Computed values

wurtzite aluminum nitride (P63mc, hexagonal), Zr–Zn defect pair (Zr_Al–Zn_Al), charge +1, spin 1/2, about Cs symmetry, nucleus: N with 4 Al at 1.89 to 1.90 Å, 2.92 Å from the atom with the most spin / r²SCAN on HSE06 geometries (remark: in a test radical the isotropic part was over 25% off the all-electron value) / isotropic hyperfine parameter A_iso of ¹⁴N: 3.62 MHz / ¹⁴N anisotropic hyperfine constant b (A∥ = a + 2b): 2.81 MHz
wurtzite GaN (P63mc), Cd on Ga's site next to Sc on Ga's site, charge 0, spin 1/2, about Cs symmetry, nucleus: N with 3 Ga at 1.95 Å and 1 Cd at 2.28 Å, with the most spin / PBEsol on HSE06 geometries / isotropic hyperfine parameter A_iso of ¹⁴N: 9.07 MHz / ¹⁴N anisotropic hyperfine constant b (A∥ = a + 2b): 13.7 MHz / ¹⁴N NQCC: 1.37 MHz / atomic spin population (Voronoi partitioning): 0.289 electrons
sinoite (disilicon dinitride oxide), Ni replacing Si, charge -2, spin 1, about C1 symmetry, nucleus: N with 2 Si at 1.64 to 1.65 Å and 1 Ni at 1.93 Å, 1.93 Å from the atom with the most spin / r²SCAN on HSE06 geometries (remark: in a test radical the isotropic part was over 25% off the all-electron value) / isotropic hyperfine parameter A_iso of ¹⁴N: 3.36 MHz / ¹⁴N anisotropic hyperfine constant b (A∥ = a + 2b): 1.44 MHz
β-silicon nitride, Ti–Mg defect pair (Ti_Si–Mg_Si), charge -1, spin 1/2, about C1 symmetry, nucleus: N with 3 Si at 1.73 to 1.77 Å, 2.85 Å from the atom with the most spin / DFT-HSE06 / isotropic hyperfine parameter A_iso of ¹⁴N: 5.80 MHz / ¹⁴N anisotropic hyperfine constant b (A∥ = a + 2b): 4.71 MHz / ¹⁴N NQCC: -1.52 MHz / asymmetry parameter of the electric-field-gradient (EFG) tensor: 0.10 / atomic spin population (Voronoi partitioning): 0.081 electrons / PAW-sphere s spin population of the atom: 0.003 electrons
θ-Al2O3 (C2/m), Hf on Al's site next to N on O's site, charge -1, spin 1/2, on the Al site with 6 O at a mean 1.93 Å and the O site with 4 Al at a mean 1.93 Å, about Cs symmetry, nucleus: N with 3 Al at 1.80 to 1.95 Å and 1 Hf at 2.02 Å, part of the defect, 2.02 Å from the atom with the most spin / r²SCAN on HSE06 geometries (remark: in a test radical the isotropic part was over 25% off the all-electron value) / isotropic hyperfine parameter A_iso of ¹⁴N: 0.67 MHz / ¹⁴N anisotropic hyperfine constant b (A∥ = a + 2b): 0.24 MHz
polar orthorhombic hafnium oxide (Pca21, orthorhombic), N–Al defect pair (N_O–Al_Hf), charge -1, spin 1/2, on the O site with 3 Hf at a mean 2.10 Å, about C1 symmetry, nucleus: N with 1 Al at 1.97 Å and 2 Hf at 2.22 to 2.23 Å, part of the defect and with the most spin / DD-PBE0 on HSE06 geometries (remark: the electron may be partly the host's own) / isotropic hyperfine parameter A_iso of ¹⁴N: 21.7 MHz / ¹⁴N anisotropic hyperfine constant b (A∥ = a + 2b): 37.8 MHz / ¹⁴N NQCC: 5.73 MHz / atomic spin population (Voronoi partitioning): 0.861 electrons
cubic BN (boron nitride) (F-43m, cubic), Cr replacing B, charge -2, spin 5/2, about Td symmetry, nucleus: N with 4 B at 1.56 to 1.57 Å, 4.69 Å from the atom with the most spin, mean of 4 alike / r²SCAN on HSE06 geometries (remark: in a test radical the isotropic part was over 25% off the all-electron value) / isotropic hyperfine parameter A_iso of ¹⁴N: 0.85 MHz / ¹⁴N anisotropic hyperfine constant b (A∥ = a + 2b): 0.04 MHz
cubic MgO (magnesium oxide) (Fm-3m, cubic), N–Ga defect pair (N_O–Ga_Mg), charge +1, spin 1/2, about C2v symmetry, nucleus: N with 1 Ga at 1.99 Å and 5 Mg at 2.17 to 2.22 Å, part of the defect and with the most spin / r²SCAN on HSE06 geometries (remark: in a test radical the isotropic part was over 25% off the all-electron value) / isotropic hyperfine parameter A_iso of ¹⁴N: 37.5 MHz / ¹⁴N anisotropic hyperfine constant b (A∥ = a + 2b): 35.5 MHz